formula & case & functional & remark & ¹⁷O C_Q [MHz] & quadrupolar asymmetry parameter η$_{Q}$ \\
\hline
InGaZnO$_{4}$ quenched into the amorphous state at 3 K ps⁻¹ & O atom (bonded to 1 In, 1 Ga and 2 Zn at 1.82 to 2.24 Å), quenched sample no. 3, free of defects & r2SCAN & such values missed their lab check; a learned potential made the glass & 2.31 & 0.69 \\